First-principles data

## Cd2Zn3SSe4 [R3m], Ga substituting for Cd (next to 3 S and 1 Se), 1 in 8
r²SCAN results
remark: doubtful
substitution energy: 1.28 eV

## Ir3Ga2Al [P4/mmm], In substituting for Ga, 1 in 8
HSE06 results
substitution energy: 1.16 eV

## YAlGeO5 [Pbam], Si substituting for Ge, 1 in 4
r²SCAN results
substitution energy: -3.09 eV

## RuSn2 [I4/mcm], substitutional strontium on the ruthenium site, 1 of 8 replaced
HSE06 results
substitution energy: 1.44 eV

## PbSe2Zn [P63mc], substitutional bismuth on the lead site, 1 of 8 replaced
HSE06 results
remark: doubtful: it includes the strain energy of another functional's geometry
substitution energy: 1.39 eV

## CsH4KPd [I-4m2], substitutional rubidium on the cesium site, 1 of 4 replaced
r2SCAN+D3(BJ) results
substitution energy: -0.13 eV

## Pt3Al [P4/mbm], Fe substituting for Al, 1 in 8
r²SCAN results
substitution energy: 1.97 eV

## LaPd9In2 [P4/mmm], Cd substituting for In, 1 in 4
TM results
remark: doubtful: it includes the strain energy of another functional's geometry
substitution energy: 0.95 eV

## Sr5Zn6 [C2/m], substitutional lithium on the zinc site (site 3 of 3), 1 of 18 replaced
vdW-DF-cx results
remark: doubtful: it includes the strain energy of another functional's geometry
substitution energy: 0.49 eV

## S2SnTe2Zr [P3m1], substitutional tungsten on the tin site (next to 6 Te), 1 of 8 replaced
MACE-MPA-0 (machine-learned potential) results
remark: doubtful: it includes the strain energy of another functional's geometry
substitution energy: 0.39 eV

## CoRu2 [P-3m1], substitutional palladium on the ruthenium site, 1 of 18 replaced
r2SCAN+rVV10 results
remark: doubtful: it includes the strain energy of another functional's geometry
substitution energy: -0.07 eV

## Ge3Si5Ti3Zr [P2], substitutional gallium on the germanium site (next to 2 Ge, 7 Si, 3 Ti and 2 Zr), 1 of 9 replaced
PBEsol results
substitution energy: 0.36 eV

## C3Si11 [Cm], substitutional tin on the silicon site (site 7 of 11), 1 of 33 replaced
MACE-MPA-0 (machine-learned potential) results
substitution energy: 0.92 eV

## Sc4GeC2Bi [P-6m2], P substituting for C, 1 in 8
PBEsol results
remark: doubtful: the cells may differ in a second way, such as a distortion that only some of them made, so their differences needn't come from the stated change
substitution energy: -1.00 eV

## AsS2Sb2 [C2/m], substitutional ruthenium on the antimony site (3-fold site), 1 of 12 replaced
MACE-MPA-0+D3(BJ) (machine-learned potential) results
substitution energy: 1.24 eV

## Nb3ReSe8, substitutional tungsten on the niobium site (site 3 of 3) in a sheet, 1 of 9 replaced
MACE-MPA-0 (machine-learned potential) results
substitution energy: 0.36 eV

## HgI2Cl [P1], Se substituting for I (site 3 of 4), 1 in 16
HSE06+D3(BJ) results
remark: doubtful: it includes the strain energy of another functional's geometry
substitution energy: 1.61 eV

## Ca6GaMg [C2/m], substitutional aluminum on the gallium site, 1 of 4 replaced
r²SCAN results
substitution energy: 0.48 eV

## As3Ga2In4N3 [P3m1], substitutional cadmium on the indium site (site 4 of 4), 1 of 16 replaced
PET-OMat-S (machine-learned potential) results
substitution energy: 0.23 eV

## NiSnY [P31m], substitutional arsenic on the tin site, 1 of 9 replaced
MACE-MPA-0 (machine-learned potential) results
substitution energy: -0.28 eV

## Be3SeTe5Zn3 [P3m1], substitutional iodine on the tellurium site (site 5 of 5), 1 of 15 replaced
PET-OMat-S+D3(BJ) (machine-learned potential) results
substitution energy: 0.52 eV

## Ga2GeO5 [Pnnm], C substituting for Ga (5-fold site), 1 in 8
MACE-MPA-0 (machine-learned potential) results
substitution energy: 4.78 eV

## InMg7 [Fm-3m], substitutional gallium on the indium site, 1 of 8 replaced
r²SCAN results
substitution energy: 0.20 eV

## TaV2Si6 [C222], W substituting for Ta, 1 in 4
r²SCAN results
substitution energy: 0.37 eV